[r2SCAN ΔSCF on r2SCAN+rVV10 geometries] bare (110)-oriented tungsten surface, surface W atom (bonded to 10 W, and to O of the adsorbate; level with the adsorbate-free surface's top heavy atom; one of 5 alike) beside reacted O3 (split into 3 × O (on W)), at a coverage of 0.88/nm² (remark: its lab check passed, but had no case like this; other products may be lower): Fermi-referenced W 4f7/2 XPS binding energy calibrated to a single measured peak = 31.48 eV, W 4f7/2 binding energy shift relative to the substrate peak = 0.08 eV, initial-state contribution to the W 4f7/2 core-level shift relative to the substrate peak = 0.26 eV, final-state relaxation term in BE(W 4f7/2) − BE(substrate W 4f7/2) = -0.18 eV